Calculated properties

Crystal	Space group	Case	Method	Remark	Highest-frequency Γ mode without LO–TO splitting [cm^-1]
Cd3SeTe2	P3m1	-	LDA	without LO-TO splitting	187
BP	-	2D sheet	GGA-PBE	without LO-TO splitting	956
K$_3$Ta$_2$NbO$_9$ (potassium tantalum niobium oxide)	P4/mmm	-	SevenNet-l3i5 (machine-learned potential)	without LO-TO splitting	786
Ir-Ga compound Ir$_3$Ga	Pm-3m	-	MACE-MPA-0 (machine-learned potential)	without LO-TO splitting	168